When the bcc Mo Σ17(530)/[001] symmetric tilt GB with Mg solute atoms (substitutional at Mo site, 1.15 solute atoms/nm²) is calculated with r2SCAN, the minimum Mg-Mo distance is 2.73 Å, the Bader partial charge on the Mg solute is 1.56 e and the segregation-induced normal expansion of the grain boundary, relative to the undecorated boundary is 0.02 Å.